At the HSE level, interstitial Fe near the interface of SiO2 on Si(001) (model 2) (1.5 Å into the Si from interface 1, bonded to 4 O at charge +2, bonded to 6 Si at charge -2) (remark: one site in one model; includes a wider rearrangement of the stack; the defect moves or rebonds away from this site; a charge may be bound only by the small cell; its depth differs with its charge) shows a transition level above valence band of Si (+2/+1) of 0.15 eV, a transition level below conduction band of Si (+2/+1) of 0.98 eV, a transition level above valence band of amorphous SiO2 (+2/+1) of 3.91 eV and a transition level below conduction band of amorphous SiO2 (+2/+1) of 3.56 eV. According to HISS, a Si vacancy near the interface of Si4O5N2 on Si(001) (1.0 Å into the Si from interface 1) (remark: one site in one model; one charge is only metastable; its rebonding leaves an atom further out short of a bond; the same calculation in HSE06 missed its lab check) has a transition level above valence band of Si (+2/+1) of -0.22 eV. According to TASK, a Si vacancy with 2 added H atoms near the HfO2/Si(001) interface (top interface HfO2/Si(001), no. 1, 3.1 Å on the Si side) (remark: one site in one model; one charge is only metastable; the passivant doesn't stay bonded at the defect; includes a wider rearrangement of the stack; its rebonding leaves an atom further out short of a bond; its depth differs with its charge; the same calculation in HSE06 missed its lab check) has a transition level above valence band of Si (+4/0) of -0.06 eV. According to HSE, a Si vacancy with added 2 H near the interface of Si3N4 on Si(001) (1.2 Å into the Si from interface 1) (remark: one site in one model; one charge is only metastable; includes a wider rearrangement of the stack; this method missed its lab check) has a transition level above valence band of Si (+2/+1) of -0.58 eV, a transition level above valence band of Si (+2/0) of -0.83 eV, a transition level above valence band of Si (+1/0) of -1.08 eV, a transition level above valence band of Si (0/-1) of 2.07 eV and a transition level above valence band of Si (0/-2) of 1.79 eV. At the HISS level, a near-interface Si vacancy in Si2N2O/Si(001) (2.3 Å from interface 1 into the Si, bonded to 4 Si atoms) (remark: one site in one model; one charge is only metastable; a nearby site is lower; a lower state of another sort isn't counted; includes a wider rearrangement of the stack; not converged with the cell's size; the same calculation in HSE06 missed its lab check) shows a transition level above valence band of Si (0/-2) of 1.66 eV. At the r²SCAN level, near-interface V_O in a Hf0.5Zr0.5O2/SiO2/Si(001) heterostructure (first SiO2/a-Hf0.5Zr0.5O2 interface (no. 2), 1.7 Å inside the Hf0.5Zr0.5O2, site coordination 3 Hf) (remark: one site in one model; a metastable level in HSE06; not converged with the cell's size; a lower structure may be missing; the same calculation in HSE06 missed its lab check) shows a transition level above valence band of Si (+2/+1) of 0.40 eV. At the HSE level, Pt on Si's site near the interface of pseudomorphic Si0.75Ge0.25 on Si(001) (1.9 Å from interface 1 into the Si, bonded to 4 Si atoms) (remark: one site in one model; one charge is only metastable) shows a transition level above valence band of Si (-1/-2) of 1.24 eV and a transition level below conduction band of Si (-1/-2) of -0.11 eV.